| formula | symmetry | case | method | remark | result |
|---|---|---|---|---|---|
| Mg2AlNbO6 | Fm-3m | - | SOGGA | - | energy of formation -2.44 eV/atom |
| RbLiMgSe2 | I-4m2 | - | MACE-MPA-0+D3(BJ) (machine-learned potential) | - | energy of formation -1.33 eV/atom |
| rhombohedral Ba2 S1 Te1 | R3m, rhombohedral | - | PBEsol | without LO-TO splitting | top optical phonon 202 cm-1 |
| monoclinic Mo5 Sc1 | C2/m, monoclinic | - | PBEsol | - | density of states within about 0.2 eV of the Fermi level 0.677 states/eV per atom; shear modulus (Hill average) 96.26 GPa; Young's modulus (Hill average) 251.5 GPa; Poisson's ratio (Hill average) 0.306; longitudinal speed of sound in a polycrystal 6.136 km/s; transverse speed of sound in a polycrystal 3.242 km/s |
| rhombohedral Al1 F6 La1 | R-3, rhombohedral | - | SevenNet-l3i5 (machine-learned potential) | - | elastic constant C44 15.46 GPa; Poisson's ratio (Hill average) 0.068; longitudinal speed of sound in a polycrystal 2.885 km/s; transverse speed of sound in a polycrystal 1.964 km/s; elastic Debye temperature 248.1 K |
| orthorhombic Al1 Cu1 S1 Te1 | I2_12_12_1, orthorhombic | - | r²SCAN | - | lowest optical phonon at the zone centre (negative if imaginary) 59.14 cm⁻¹ |
| cubic Ge1 Pd1 Pt1 | F-43m, cubic | - | PBEsol | without LO-TO splitting | top optical phonon 225 cm-1 |
| monoclinic strontium superoxide (SrO4) | C2/c, monoclinic | - | HSE06 | - | volume 12.8 Å³/atom |
| tetragonal Al2 Ga3 N5 | I-4m2, tetragonal | - | r²SCAN | - | lattice constant a 3.150 Å; lattice constant c 22.21 Å; density 5.023 g/cm³; mean distance to the nearest neighbour 1.920 Å; shortest distance from Ga to its first shell of neighbours 1.944 Å; longest distance from Ga to its first shell of neighbours 1.951 Å |
| rhombohedral As5 Ga2 In3 | R3m, rhombohedral | cell parameters taken from In3Ga2P5 | r²SCAN | - | computed band gap 0.55 eV |
| Pt5Pd | Cmmm | +3% shear strain between [001] and [100] | EAM (force field) | - | lowest optical phonon at the zone centre (negative if imaginary) 84.27 cm⁻¹ |
| tetragonal palladium tetrachloride (PdCl4) | I4_1md, tetragonal | - | PET-MAD-S 1.6 (machine-learned potential) | - | energy of formation -0.41 eV/atom |